ScIrGe (Ima2) by r2SCAN meta-GGA => ΔEf -1.03 eV atom⁻¹
LiBH4 (P212121) by r2SCAN meta-GGA => ΔEf -0.36 eV atom⁻¹ [experiment: LiBH4 (Pnma): formation enthalpy -45.6 kcal/mol (298 K)]
KPt4Ge (P-6m2) by HSE06+D3 => ΔEf -0.25 eV atom⁻¹
Na3MoN3 (No. 9) by r2SCAN meta-GGA => ΔEf -0.55 eV atom⁻¹
K2LiBAs2 (No. 71) by r2SCAN+rVV10 => ΔEf -0.42 eV atom⁻¹
Na4B2O5 (No. 15) by r2SCAN meta-GGA => ΔEf -2.26 eV atom⁻¹
Sc(CN2)F (No. 127) by HSE06 hybrid DFT => ΔEf -1.64 eV atom⁻¹
NiMnO2 (No. 227) by r2SCAN+U => ΔEf -1.60 eV atom⁻¹
BaNi2P4 (No. 139) by r2SCAN+rVV10 => ΔEf -0.77 eV atom⁻¹
LaNiO3 (R-3c) by r2SCAN meta-GGA => ΔEf -2.49 eV atom⁻¹
indium titanate (No. 12) by optB86b-vdW => ΔEf -2.07 eV atom⁻¹
K2SiO3 (Cmcm) by r2SCAN meta-GGA => ΔEf -2.52 eV atom⁻¹ [experiment: K2SiO3 (phase not stated): formation enthalpy -365.9 kcal/mol (298 K)]